First-principles data

Ti<sub>3</sub>CoS<sub>6</sub> (space group R-3), (11-20) slab, t<sub>film</sub> = 5.7 Å by HSE -> workfunction 5.12 eV
Zn3Ga2Si3N8 (space group Cmm2), Al substituting for Zn (4-fold site), 1 in 6 by HSE (remark: doubtful) -> net magnetic moment of the simulation cell (spin only) 0.000 μ_B, largest on-site spin moment 0.000 μ_B
ZrSnSe<sub>4</sub> (space group P2<sub>1</sub>/m), two-dimensional structure, 1 ML by r2SCAN+rVV10 -> electron effective mass m* 0.59 m_e
Pb<sub>6</sub>S<sub>3</sub>Se<sub>2</sub>Te (space group P-3m1), neutral selenium on the sulfur site (Se<sub>S</sub>) (site 2 of 2), 36-atom supercell by PBE0 -> calculated largest spacing between adjacent energy levels near the Fermi level 1.411 eV, calculated energy gap between occupied and unoccupied states 1.411 eV
Sr<sub>3</sub>Al<sub>2</sub>O<sub>6</sub> (tristrontium aluminate) (space group I4/mmm), (101) slab, t<sub>film</sub> = 3.7 Å by r2SCAN+D4 -> calculated E<sub>gap</sub> 3.23 eV; vs expt.: bulk Sr3Al2O6 (Pa-3): band gap 6.3 eV
MgHfZn<sub>11</sub> (space group P-1), substitutional lithium impurity at the zinc site (Li<sub>Zn</sub>) (site 5 of 7), on 1 of 22 sublattice sites by r²SCAN -> density of states within about 0.4 eV of the Fermi energy 0.231 states/eV per atom
Sr<sub>2</sub>SbBr, (001)-oriented film, ~10 Å slab cut parallel to {100} of the cubic parent structure, with As occupying the outermost Sb sites by HSE -> ionization energy 3.81 eV
ZnPbAsSb (space group I212121) by GGA-PBEsol -> formation energy 0.07 eV/atom
InZnVF6 (space group P312), (11-20) surface, 5.3 Å film by PBEsol+U -> largest on-site spin moment 1.876 μ_B
Y2CoAl4Ge2 (space group I4/mmm), (101) surface, 8.0 Å film by r²SCAN -> density of states within about 0.2 eV of the Fermi energy 0.571 states/eV per atom
Ta<sub>3</sub>CN<sub>2</sub> (space group P-6m2), substitutional silicon impurity at the carbon site (Si<sub>C</sub>), 25% Si doping by AM05 -> density of states within about 0.4 eV of the Fermi energy 0.329 states/eV per atom
Pt<sub>2</sub>B (space group P6<sub>3</sub>/mmc), substitutional magnesium impurity at the platinum site (Mg<sub>Pt</sub>), on 1 of 16 sublattice sites by HISS+SOC -> density of states within about 0.4 eV of the Fermi energy 0.315 states/eV per atom